Calculated properties

Q: What does DFT (r2SCAN) give for tetragonal perovskite BaTiO3 (+1% equibiaxial strain in (001))?
A: The energy relative to the unstrained cell is 2.188 meV/atom and the mean in-plane stress, positive in tension is 2.771 GPa.

Q: What does DFT (PBEsol) give for the cadmium manganese antimonide CdMnSb2 (space group No. 129)?
A: The largest spin moment on one atom is 3.304 μB.

Q: What does AM05 give for the vanadium tantalum carbide VTaC2 (space group No. 123)?
A: The formation energy is -0.52 eV/atom.

Task: estimate the rigid-ion Morse (force field) result for ZnSiO3 (space group C2/m) (-0.8% biaxial strain in the (010) plane) (remark: doubtful: it relaxed to a cell whose proportions differ from the given one's by over 8%).
Answer: energy relative to the unstrained cell 0.856 meV/atom and mean in-plane stress, positive in tension -1.553 GPa